Calculated properties

formula  space group  theory  calculated band gap [eV]  measured
gallium(III) oxide (Ga2O3)  #164  r²SCAN+rVV10  1.42  Ga2O3 (phase not stated): band gap = 4.8 eV (native surface oxide on Ga)
cadmium perrhenate (CdRe2O8)  #205  HSE06 hybrid DFT  6.04  -